First-principles data

unsupported (101) nanosheet comprising 4 cationic layers of orthorhombic Pca21-Hf₀.₅Zr₀.₅O₂, Ps along c, interleaved Hf and Zr atomic layers, each surface carrying 3 H₂O and the positive one donating 1 H⁺ to the negative one, counts per 37 Å² cell; r²SCAN+rVV10 (remark: not checked against measurements); mean d(M–O_3c) at the P⁺ surface 2.09 Å; mean Bader charge of 3-coordinate oxygen at the positively polarised face -1.32 e; average M–OH bond length for OH attached to 1 metal center at the P+ surface 2.00 Å; average Bader charge of OH coordinated to 1 cation on the positively polarized surface -0.67 e; mean metal–OH distance for OH bonded to 2 metal atoms at the positive polar face 2.20 Å; mean atoms-in-molecules (AIM) charge of OH shared by 2 cations on the positively poled face -0.69 e